First-principles data

| formula | space group | case | method | remark | result |
|---|---|---|---|---|---|
| NbWIr6 | P-6m2 | V_{Ir}^0 defect (site 2 of 2), supercell size: 24 atoms, reference: pure elements | PET-MAD-S 1.6 (machine-learned potential) | - | formation enthalpy 2.6 eV |
| KGeF2Cl | P2_1/m | (010) facet, d_slab = 8.8 Å | r²SCAN | - | EA 2.2 eV |
| V2IrC | P6_3/mmc | (11-20) facet, d_slab = 7.1 Å | GGA-PBEsol | - | mean density of states in a window of roughly ±0.2 eV centred on E_F 0.807 states/eV per atom |
| AgCu9 | C2/m | (010) facet, d_slab = 3.6 Å | r²SCAN | - | surface energy per unit area 1.6 J/m2 |
| Cd3Zn4Se7 | R3 | O_{i}^0 defect, supercell size: 28 atoms, reference: pure elements | GGA-PBEsol | - | formation enthalpy 0.0 eV |
| Ti4AgC3 | P6_3/mmc | - | SevenNet-l3i5 (machine-learned potential) | - | enthalpy of formation -0.8 eV per atom |
| SnBi4S7 | Cm | - | GGA-PBEsol | - | hole conductivity effective mass (directional harmonic mean) 0.371 mₑ |
| ZrTe2 | C2/m | (100) surface, 9.5 Å film | r²SCAN | - | mean density of states in a window of roughly ±0.2 eV centred on E_F 0.364 states/eV per atom |
| Pd7CuP2 | Fmmm | Au_{Pd} defect (12-fold site), 1 in every 21 substituted | MACE-MPA-0 (machine-learned potential) | - | substitution energy E_sub 0.1 eV |
| TiMn2Sb | Fm-3m | - | r²SCAN | doubtful | mean density of states in a window of roughly ±0.2 eV centred on E_F 0.298 states/eV per atom; average band velocity magnitude at E_F 3.702 10⁵ m/s; spin polarization near the Fermi level -18.32 %; modulus of rigidity (Hill average) 31.33 GPa; modulus of elasticity (Hill average) 85.10 GPa; single-crystal elastic constant C11 108.5 GPa |
| Ga2AsSb | P2_1 | V_{Sb}^0 defect, 32 atoms/cell | DFT-LDA | - | mean density of states in a window of roughly ±0.4 eV centred on E_F 0.388 states/eV per atom |
| Ta9Nb2 | C2/m | (100) facet, d_slab = 7.7 Å | r²SCAN | - | surface energy per unit area 2.8 J/m2 |
| Cs2HgSnTe4 | I-42m | (100) facet, d_slab = 4.5 Å | GGA-PBEsol | - | surface energy per unit area 0.2 J/m2 |
| SnC6Si | I-4 | - | HSE12 | - | strong-absorption onset (α = 10 μm⁻¹) 4.448 eV; reflectivity at 589 nm 22.52 %; n(589 nm) 2.807; extinction coefficient at 589 nm 0.000; n(193 nm) 3.630; extinction coefficient at 193 nm 1.132 |
| SnPt2S2Se4 | C2/m | 2D sheet, 2-layer | HSE06+D3 | - | cleaving energy 0.3 J/m2 |
| Ta3Cu | Pm-3n | Ta_{Cu}^0 defect, 32 atoms/cell | r²SCAN | - | mean radial displacement of the defect's first coordination shell (positive outward) 0.032 angstrom; largest host-atom relaxation distance 0.033 angstrom |